Q: What does B2GP-PLYP-D3(BJ)//ωB97X-D3(BJ) give for the gas-phase electron-impact dissociative ionization e + CuHF → CuF⁺ + H + 2e (remark: not checked against measurements)?
A: The thermochemical threshold energy at 0 K is 12.26 eV.

Task: estimate the ωB97M-V//ωB97X-D3(BJ) result for the gas-phase ion-pair formation e⁻ + AlCl3 → AlCl2⁺ + Cl⁻ + e⁻ (remark: not checked against measurements).
Answer: thermochemical threshold energy at 0 K 9.16 eV